DFT results

zinc blende silicon carbide, W_Si, 1 × 10²⁰ cm⁻³ defects in the +1 charge state, 1 unpaired electron each, excluding scattering by free carriers; HSE06 (partly with r²SCAN force constants) + T-matrix and Boltzmann transport (remark: the same calculation in r2SCAN missed its lab check on dopants that give free carriers; leaves out scattering by the defect's spin or reorientation; from a small supercell, whose images affect the defect strongly; the force constants are rough); mean phonon-defect scattering rate from the mass change alone (2 THz): 3.2 ns⁻¹; mean phonon-defect scattering rate from the mass change alone (3 THz): 39 ns⁻¹; mean phonon-defect scattering rate from the mass change alone (4 THz): 600 ns⁻¹; mean phonon-defect scattering rate from the mass change alone (6 THz): 140 ns⁻¹; mean phonon-defect scattering rate from the mass change alone (8 THz): 66 ns⁻¹; mean phonon-defect scattering rate from the mass change alone (12 THz): 63 ns⁻¹
GaN (gallium(III) nitride), Li_Ga, 1×10^20 uncharged defects per cm³, each with 2 unpaired electrons; HSE06 (partly with r²SCAN force constants) + T-matrix and Boltzmann transport (remark: the same calculation in r2SCAN missed its lab check; leaves out scattering by the defect's spin or reorientation; the change in the bonds probably reaches beyond the atoms calculated; from a small supercell, whose images affect the defect strongly; rough, as its distortion may be an artifact of one k-point); mean phonon-defect scattering rate from the mass change alone (1 THz): 0.033 ns⁻¹; mean phonon-defect scattering rate from the mass change alone (1.5 THz): 0.16 ns⁻¹; mean phonon-defect scattering rate from the mass change alone (2 THz): 0.49 ns⁻¹; mean phonon-defect scattering rate from the mass change alone (3 THz): 2.2 ns⁻¹; mean phonon-defect scattering rate from the mass change alone (4 THz): 6.6 ns⁻¹; mean phonon-defect scattering rate from the mass change alone (6 THz): 42 ns⁻¹